First-principles data

Co2NiAl (space group P4/mmm) (-3% uniaxial strain along [110]) was studied in DFT (PBEsol), where its average DOS within approximately ±0.2 eV of the Fermi level equals 1.154 states/eV per atom, its mean magnitude of the group velocity on the Fermi surface equals 1.946 10⁵ m/s, its spin polarisation in the vicinity of the Fermi level equals -69.85 %, its maximum local spin moment equals 1.302 μ_B, its strain energy per atom equals 8.765 meV atom⁻¹ and its uniaxial stress σ (positive in tension) equals -8.979 GPa.
Within DFT (LDA), cubic BaSrAuBi intermetallic (space group F-43m, #216) is found to have a calculated direct gap E_g,dir of 0.681 eV.